Calculated properties

optB88-vdW//r2SCAN+rVV10 run on bare W(110), reaction Mo(CO)6 → Mo(CO)5* + CO* at a full inhibitor layer of acetic acid (bound by AcOH → C2H3O2* + ½ H2; 7.4 per nm²), 1.48 nm² cell (remark: not checked against measurements; a structure isn't fully relaxed; from a constrained structure, not a true saddle; the inhibitors move aside, over an unknown barrier) finished: saddle-point energy relative to the isolated reactants = 5.85 eV, reaction barrier from the adsorbed state = 6.33 eV, inhibitor-induced shift in transition-state energy (inhibited minus uninhibited surface, each at its best site) = 10.35 eV
harmonic transition-state theory on optB88-vdW//rev-vdW-DF2 run on CHCCCHC* → CHCC* + CHC* on the Si-terminated C49-TiSi2(021) surface (a < c < b) (remark: the same calculation in rev-vdW-DF2 missed its lab check on barriers; the surface itself rearranges) finished: log10(k_f/s⁻¹) at 200 °C = 2.1, log10(k_f/s⁻¹) at 300 °C = 4.2, log10(k_f/s⁻¹) at 400 °C = 5.6
HSE06-D3(BJ)//r2SCAN+rVV10 run on HfF4 (100) surface, reaction Hf* + F* + C2H6(g) → Hf(C2H5)* + HF(g) at a top Hf atom (originally bonded to 6 F), cell area 1.52 nm² (remark: not checked against measurements) finished: reaction energy of ligand uptake = 2.08 eV
RPBE//rev-vdW-DF2 run on the reaction CH3N(CH3)CH2CH2NCH3* → CH3NCH2CHN(CH3)CH3* + H* on Ni/Si-terminated NiSi(111) (remark: not checked against measurements) finished: reaction energy at infinite separation of the adsorbed species = -0.30 eV
r2SCAN ΔSCF run on ZnO, complex of Ga incorporated on the Zn sublattice and Na incorporated on the Zn sublattice (Ga_Zn–Na_Zn), charge 0, atom: Ga with 4 O at 1.83 to 1.88 Å, part of the defect (remark: such values missed their lab check, which had only other elements) finished: Ga 2p XPS chemical shift vs. Ga on the Zn site (q = +1) = -0.51 eV, Ga 2p initial-state CLS vs. Ga_Zn (q = +1) = -0.53 eV, final-state screening term in ΔE_B(Ga 2p) relative to Ga_Zn(q = +1) = 0.02 eV
rev-vdW-DF2 run on HCl adsorbed on Si-terminated ZrSi2(021) (axes c < a < b) (remark: this method missed its lab check; some starts fell apart, so it may be short-lived) finished: energy of adsorption (negative = exothermic) = -0.23 eV
transition-state theory on ωB97M-V//r2SCAN+rVV10 run on amorphous WO3 with 4.1 OH per nm² (a model of tungsten's native oxide), reaction [C2H3O2]* + MoO2Cl2 → Cl* + [C2H3O2]MoO2Cl at a full inhibitor layer of acetic acid (bound by AcOH + OH* → C2H3O2* + H2O; 3.4 per nm²), less one molecule per cell,, 1.46 nm² cell, gas at 10 Pa (remark: not checked against measurements; from a constrained structure, not a true saddle; one patch of a glass that a learned potential made; with estimated vibrations) finished: common logarithm of the forward reaction rate coefficient (per second, from the adsorbed state) at 400 °C = -2.2
DFT-LDA run on tetragonal (P42/nmc) HfO2 doped with 6.25 at.% Si (cation basis), epitaxially strained to the (111) plane of the polar phase at -1% biaxial strain, in its own lowest-energy orientation, single Hf30Si2O64 SQS (remark: not checked against measurements; the tetragonal cell is distorted, and is tetragonal only on average) finished: one third of the trace of the optical dielectric tensor = 5.04
ωB97X-D3(BJ) run on transition state for the gas-phase protolysis reaction Ga(CH3)3 + HCl → Ga(CH3)2Cl + CH4, on the singlet surface finished: unsigned imaginary frequency ν_i = 851 1/cm, net Hirshfeld charge on the first reactant moiety = 0.06 e
r2SCAN+rVV10 run on single-layer MoS2 with 11.5 adsorbed F atoms per nm², cell area 1.40 nm² (remark: a rebuilt layer, which a real surface needn't reach; its electronic state is in doubt) finished: mean Bader charge of lifted surface Mo bonded to 4 F from the added atoms, before modification = 1.33 e, Bader charge after modification (mean), lifted surface Mo bonded to 4 added F = 2.28 e, ⟨d(Mo–S)⟩ before modification (unbroken back bonds, lifted surface Mo bound to 4 added F) = 2.403 angstrom, ⟨d(Mo–S)⟩ after modification (unbroken back bonds, lifted surface Mo bound to 4 added F) = 2.323 angstrom
r2SCAN+rVV10 run on SiOCH model surface of methylated a-SiO2 (2.8 Si-CH3/nm², 1.4 OH/nm²), reaction OH* + imidazole → N2C3H3* + H2O, supercell area of 1.45 nm² (remark: one patch of a glass that a learned potential made; the slab may have a lower form) finished: d_TS(H–O) of the bond formed in the reaction = 1.13 angstrom, d_TS(Si–N) of the bond formed in the reaction = 2.07 angstrom, N–H separation at the saddle point for the bond that breaks = 1.39 angstrom, Si–O separation at the saddle point for the bond that breaks = 1.78 angstrom, lower limit of the transition-state imaginary frequency = 987 1/cm, ΔZPE‡ relative to the separated reactants = -0.08 eV
TASK on r2SCAN geometries run on ZnO (P63mc) with Al on 1.39% of the Zn sites (5.9×10²⁰ cm⁻³), periodic array of neutral dopants, at the undoped r2SCAN lattice, no spin-orbit coupling (remark: the same calculation in HSE06 missed its lab check) finished: optical effective mass for E ∥ c (pure host, rigid bands, equal electron count) = 0.386 m0, free-carrier optical mass for light polarized perpendicular to c (rigid-band host, equal electron concentration) = 0.404 m0
RPBE run on α-MoSi2, Si antisite on the Mo site (Si_Mo) (remark: not checked against measurements) finished: lowest eigenvalue of the elastic dipole tensor (positive for lattice expansion) = -1.3 eV, intermediate eigenvalue of the elastic dipole tensor (positive for lattice expansion) = 5.6 eV, maximum eigenvalue of the elastic dipole tensor P_ij (positive = expansive) = 11.4 eV
DD-r2SCAN run on α-Al2O3 [R-3c, no. 167], complex of N incorporated on the O sublattice and a vacancy on the Al sublattice (N_O–V_Al), energetically preferred configuration in each charge state (remark: not checked against measurements) finished: Ω_rel for q = -1 with E_F at the valence-band maximum = 3.8 Å^3, Ω_rel for q = -1 with E_F at the conduction-band minimum = -4.3 Å^3
HSE run on substitutional Si on an Zn site with added H near the amorphous Al2O3/amorphous InGaZn4O7 interface, z = 2.6 Å into amorphous InGaZn4O7, with z = 0 at interface 1 (remark: one site in one model) finished: total spin moment in charge state +3 = 0.00 Bohr magnetons
r²SCAN run on low-density a-InGaZnO4 (ρ = 5.24 g/cm³), Ga atom (bonded to 4 O; 3.79 Å from the defect) at interstitial H (charge -1; as a hydroxyl; nearest metals Zn at 2.5 Å, In at 2.7 Å, In at 2.7 Å, Zn at 3.1 Å and In at 3.3 Å) (remark: such values missed their lab check; a learned potential made the glass; it may ionize in a larger cell; metals trap two of the electrons, and in HSE06 such forms are almost never as stable as charge +1; includes a lasting rearrangement of the glass) finished: C_Q(⁷¹Ga) = 20.2 MHz, EFG asymmetry parameter η = 0.72